Computed values

Calculations on trigonal LaTiSbO6 (space group P312) with r2SCAN yield a depth of the self-trapped electron's level of 1.24 eV, an electron self-trapping energy of 0.33 eV and a depth of the level of an electron self-trapped on Ti of 1.24 eV.
With r2SCAN, we obtain for Lu6WO12 (space group R-3) a depth of the self-trapped electron's level of 1.71 eV, an electron self-trapping energy of 0.81 eV and a depth of the level of an electron self-trapped on Lu of 0.00 eV.